Calculated properties

With r2SCAN, we obtain for neutral interstitial germanium in melilite-type Ba$_{2}$ZnGe$_{2}$O$_{7}$ (24-atom cell, chemical potentials of the pure elements) a defect formation energy of 3.49 eV.

Calculations on the (010) surface of HfVSi4 (Amm2) (3.6 Å film) with PBE yield a work function of 4.52 eV.

With r2SCAN, we obtain for a substitutional cadmium impurity at the indium site in hexagonal Ti$_{2}$InC (P6$_{3}$/mmc) (1/8 substitution) a unit-cell edge length a of 3.126 angstrom, a cell parameter along the c axis of 14.19 angstrom, a doped-site bond distance d$_{avg}$, averaged over the 12 nearest neighbours of 3.080 angstrom and a ΔV$_{atom}$/V$_{atom}$ of -0.017 %.

Calculations on hexagonal PdRuSi (P$\bar{6}$2m) with MACE-MPA-0 (machine-learned potential) yield an atomic volume of 14.0 Å3/atom.

Calculations on orthorhombic Pb$_{3}$BaHF$_{7}$ (Amm2) with SevenNet-0 (machine-learned potential) yield a Voigt–Reuss–Hill shear modulus of 19.06 GPa, an E$_{VRH}$ of 51.10 GPa, a highest zone-center phonon frequency of the computed cell of 850.6 cm^-1, a ν (Hill average) of 0.341, a polycrystalline longitudinal elastic wave velocity v$_{l}$ of 3.428 km/s and a shear sound speed (polycrystalline) of 1.684 km/s.

Calculations on the (010) facet of monoclinic ordered Hf$_{0.25}$Ti$_{0.75}$N (C2/m) (7.7 Å thin film) with r2SCAN yield a mean density of states in a window of roughly ±0.2 eV centred on E$_{F}$ of 0.514 states/eV per atom.

With PBEsol, we obtain for a substitutional tantalum impurity at the vanadium site (site 2 of 2) in orthorhombic V$_{3}$CrO$_{8}$ (Cmmm) (1/6 substitution) a mean density of states in a window of roughly ±0.4 eV centred on E$_{F}$ of 0.371 states/eV per atom, a spin polarization P close to the Fermi level of 73.81 %, a M$_{tot}$ per cell of 9.999 μ_B and a largest on-site spin moment of 2.046 μ_B.

Calculations on the (010) surface of Ge2Sb2Te5 (Cm) (12.2 Å film) with PBEsol yield an E$_{vac}$ − E$_{CBM}$ of 3.99 eV.

With PBE, we obtain for the (100) surface of Hg2ZnTe3 (Imm2) (9.1 Å film) an average nearest-neighbour interatomic distance of 2.704 angstrom, an extent of the slab's atomic coordinates along the surface normal of 7.399 angstrom and a minimum nearest-neighbour distance of 2.616 angstrom.

Calculations on the (001) facet of cubic PtGa (P2$_{1}$3) (9.9 Å thin film) with PBE yield a mean density of states in a window of roughly ±0.2 eV centred on E$_{F}$ of 0.324 states/eV per atom.

Calculations on the (111) facet of AuCu3-type LaBi$_{3}$ (11.6 Å thin film) with PBE yield a mean density of states in a window of roughly ±0.2 eV centred on E$_{F}$ of 0.648 states/eV per atom.

With PET-OMat-S (machine-learned potential), we obtain for a neutral N vacancy (next to 6 Ti) in HfTi2N3 (P-3m1) (24-atom cell, from the pure elements) a defect formation energy of 2.84 eV.

With r²SCAN+rVV10, we obtain for As substituting for Se (site 3 of 4) in Sn3PtSe8 (P-3m1) (4.17% As) a unit-cell edge length a of 3.813 angstrom, a cell parameter along the c axis of 23.43 angstrom, a doped-site bond distance d$_{avg}$, averaged over the 3 nearest neighbours of 2.695 angstrom and a ΔV$_{atom}$/V$_{atom}$ of -2.025 %.

Calculations on neutral interstitial hydrogen in rhombohedral ordered Rb$_{0.5}$K$_{0.5}$H (R$\bar{3}$m) (28-atom simulation cell) with PBE yield a greatest distance moved by any host atom of 1.141 angstrom.

With PBE+D3(BJ), we obtain for neutral silver on the indium site in CuAu-ordered AgInSe$_{2}$ (32-atom cell, chemical potentials of the pure elements) a defect formation energy of 1.86 eV.

Calculations on the (11$\bar{2}$0) facet of rhombohedral ZnAl (R$\bar{3}$m) (4.3 Å thin film) with PBE yield a surface energy γ of 0.89 J/m^2.

With LDA, we obtain for the (010) facet of orthorhombic Cd$_{2}$SnO$_{4}$ (5.0 Å thin film) an E$_{vac}$ − E$_{CBM}$ of 5.03 eV.

Calculations on orthorhombic MgCd$_{2}$S$_{3}$ (Imm2) with r2SCAN yield an atomic volume of 24.4 Å3/atom.

With PBE, we obtain for the (010) facet of monoclinic ordered Ga$_{0.75}$Al$_{0.25}$P$_{0.75}$As$_{0.25}$ (Cm) (7.9 Å thin film) an average nearest-neighbour interatomic distance of 2.370 angstrom, an extent of the slab's atomic coordinates along the surface normal of 6.610 angstrom and a minimum nearest-neighbour distance of 2.340 angstrom.

Calculations on the (110) facet of cubic MoRuSi (F$\bar{4}$3m) (4.1 Å thin film) with r2SCAN yield a work function of 4.33 eV.

Calculations on a two-dimensional crystal of rhombohedral ZnCl$_{2}$ (R$\bar{3}$m) (layer count 4) with RPBE+D3+U yield a cleavage energy E$_{cl}$ of 0.19 J/m^2.

With LDA, we obtain for monoclinic HfCl$_{4}$ (P2/c) (remark: doubtful: it includes the strain energy of another functional's geometry) a formation energy per atom of -2.04 eV atom⁻¹. When it is measured, the formation enthalpy is -237 kcal/mol (298 K).

With HSE06@PBE, we obtain for the (010) facet of monoclinic BiNbO$_{4}$ (P2/c) (17.2 Å thin film) an E$_{vac}$ − E$_{CBM}$ of 3.77 eV.

Calculations on the (101) surface of Bi2O2Se (I4/mmm) (11.1 Å film) with revPBE+D3(BJ) yield an E$_{vac}$ − E$_{CBM}$ of 2.85 eV.